Computed values

DFT (r2SCAN) gives trigonal TiTa$_2$SiC$_4$ (space group P3m1) a formation energy from the elements of -0.2 eV/atom. DFT (r2SCAN) predicts that monoclinic tin oxide Sn$_2$O$_3$ (space group P2$_1$/c) has a formation energy from the elements of -1.6 eV/atom.